Simulation summary

crystal; space group; system; functional; remark; density of electronic states g(E) within roughly 0.2 eV on either side of the Fermi level [states/eV per atom]
AuCuSn₂; -; (010)-oriented film, approximately 11 Å in thickness, {0001}-oriented in the parent hexagonal frame, lead in place of the outermost tin; PBEsol; -; 0.543
MnFe₂Co; P3m1, #156; (112̄0) face, d_slab = 6.1 Å; PBEsol; doubtful; 2.109